DFT results

A Sn-for-Si substitution (Sn_Si) in K2NiF4-type Ca2SiO4 (sublattice concentration 1/9) was studied in HSE06, where its lattice constant a equals 3.615 Å, its lattice constant c equals 11.66 Å, its mean distance from the doped site to its 6 nearest neighbours equals 1.976 Å and its change in volume per atom equals 3.084 %.
Within PBEsol, intermetallic MgHf2Ni9 in C2/m, monoclinic is found to have a lattice constant a of 8.239 Å, a lattice constant b of 4.757 Å and a lattice constant c of 8.246 Å.
intermetallic CoPt4Zn in P4/mmm, tetragonal was studied in PBEsol, where its lattice constant a equals 2.729 Å, its lattice constant c equals 11.26 Å, its density equals 17.92 g/cm³, its mean distance to the nearest neighbour equals 2.629 Å and its shortest distance between two atoms equals 2.601 Å.
Within r2SCAN, an Al-for-Si substitution (Al_Si) (site 2 of 3) in SiO2 in C2/m, monoclinic (sublattice concentration 1/12) is found to have a lattice constant a of 10.63 Å, a lattice constant b of 15.13 Å, a lattice constant c of 8.997 Å, a mean distance from the doped site to its 4 nearest neighbours of 1.724 Å and a change in volume per atom of 2.508 %.
intermetallic CaPd4Ga6 in P-6m2, hexagonal was studied in r2SCAN, where its lattice constant a equals 7.367 Å and its lattice constant c equals 3.980 Å.
Na substituting for Ti (3-fold site) in Ti3AlC2 in P63/mmc (1 in 24) was studied in r2SCAN, where its lattice constant a equals 3.074 Å, its lattice constant c equals 18.82 Å, its mean distance from the doped site to its 3 nearest neighbours equals 2.344 Å and its change in volume per atom equals 1.331 %.
Within r2SCAN, Hf2RhNiCu2Al2 in P-4m2, tetragonal is found to have a lattice constant a of 4.357 Å and a lattice constant c of 6.180 Å.
An In-for-Zn substitution (In_Zn) in ordered Cd0.25Hg0.5Zn0.25Te in P-42m, tetragonal (sublattice concentration 1/4) was studied in r2SCAN, where its lattice constant a equals 6.498 Å, its lattice constant c equals 6.503 Å, its mean distance from the doped site to its 4 nearest neighbours equals 2.856 Å and its change in volume per atom equals 2.329 %.
Within r2SCAN, Cd substituting for Sc in Sc4AlN5 in I4/m (1 in 12) is found to have a lattice constant a of 7.013 Å, a lattice constant c of 4.474 Å, a mean distance from the doped site to its 6 nearest neighbours of 2.346 Å and a change in volume per atom of 1.028 %.
Te substituting for Mg in MgO2 in Pa-3 (1 in 16) was studied in r2SCAN, where its lattice constant a equals 4.890 Å, its mean distance from the doped site to its 6 nearest neighbours equals 2.165 Å and its change in volume per atom equals 3.479 %.
A P-for-Se substitution (P_Se) (site 1 of 2) in Nb2MoSe2Te4 in P3m1, trigonal (sublattice concentration 1/8) was studied in r2SCAN+rVV10, where its lattice constant a equals 3.544 Å, its lattice constant c equals 21.12 Å, its mean distance from the doped site to its 3 nearest neighbours equals 2.457 Å and its change in volume per atom equals -0.670 %.
Within r2SCAN, a Si-for-Ge substitution (Si_Ge) (9-fold site) in yttrium germanide (Y5Ge6) in Cmmm, orthorhombic (sublattice concentration 1/18) is found to have a lattice constant a of 3.964 Å, a lattice constant b of 28.98 Å, a lattice constant c of 4.263 Å, a mean distance from the doped site to its 9 nearest neighbours of 2.939 Å and a change in volume per atom of -0.303 %.
A Tl-for-In substitution (Tl_In) in CrVO4-type InPO4 (sublattice concentration 1/6) was studied in r2SCAN, where its lattice constant a equals 5.352 Å, its lattice constant b equals 8.048 Å, its lattice constant c equals 6.865 Å, its mean distance from the doped site to its 6 nearest neighbours equals 2.259 Å and its change in volume per atom equals 1.348 %.
Within r2SCAN, an In-for-Bi substitution (In_Bi) (site 1 of 2) in lanthanum tin bismuth telluride (La8SnBi4Te3) in R-3m, rhombohedral (sublattice concentration 1/8) is found to have a lattice constant a of 9.324 Å, a lattice constant c of 22.83 Å, a mean distance from the doped site to its 6 nearest neighbours of 3.308 Å and a change in volume per atom of -0.232 %.
Sc3AgAl3Ge2 in P31m was studied in r2SCAN, where its lattice constant a equals 6.757 Å and its lattice constant c equals 4.086 Å.
Within rVV10, TiSn2S2Se4 in Cm, monoclinic is found to have a lattice constant a of 13.63 Å, a lattice constant b of 11.31 Å and a lattice constant c of 9.023 Å.
Within r2SCAN, intermetallic YNiZn3 in P21/m, monoclinic is found to have a lattice constant a of 6.276 Å, a lattice constant b of 4.072 Å, a lattice constant c of 6.707 Å, a density of 6.833 g/cm³, a mean distance to the nearest neighbour of 2.485 Å and a β of the conventional cell of 102.9 °.
Within r2SCAN, a Mn-for-Ni substitution (Mn_Ni) (site 2 of 7) in PtNi7Ge5Si3 in Pm, monoclinic (sublattice concentration 1/14) is found to have a lattice constant a of 5.291 Å, a lattice constant b of 3.442 Å, a lattice constant c of 11.69 Å, a mean distance from the doped site to its 10 nearest neighbours of 2.578 Å and a change in volume per atom of 0.952 %.
Within r2SCAN, titanium vanadium carbide (Ti3VC3) in Cmcm, orthorhombic is found to have a lattice constant a of 8.280 Å, a lattice constant b of 8.652 Å and a lattice constant c of 4.353 Å.
Within r2SCAN, MgCd6ZnSe8 in P-42m is found to have a lattice constant a of 6.049 Å and a lattice constant c of 12.10 Å.
A Ge-for-Ag substitution (Ge_Ag) (site 1 of 2) in Ag3AsS4 in Pmn21, orthorhombic (sublattice concentration 1/12) was studied in r2SCAN, where its lattice constant a equals 8.058 Å, its lattice constant b equals 6.777 Å, its lattice constant c equals 6.590 Å, its mean distance from the doped site to its 4 nearest neighbours equals 2.499 Å and its change in volume per atom equals -0.643 %.
Hg substituting for Cd in Cu2CdSnTe4 in I-42m (1 in 4) was studied in r2SCAN, where its lattice constant a equals 6.259 Å, its lattice constant c equals 12.36 Å, its mean distance from the doped site to its 4 nearest neighbours equals 2.848 Å and its change in volume per atom equals 0.009 %.
Within r2SCAN, a Cd-for-Y substitution (Cd_Y) in YAP (YAlO3) (sublattice concentration 1/8) is found to have a lattice constant a of 5.319 Å, a lattice constant b of 7.380 Å, a lattice constant c of 5.185 Å, a mean distance from the doped site to its 8 nearest neighbours of 2.460 Å and a change in volume per atom of 0.002 %.
Within PBEsol, Bi substituting for Re in BaReF6 in R-3m (1 in 8) is found to have a lattice constant a of 7.499 Å, a lattice constant c of 7.425 Å, a mean distance from the doped site to its 6 nearest neighbours of 2.250 Å and a change in volume per atom of 2.267 %.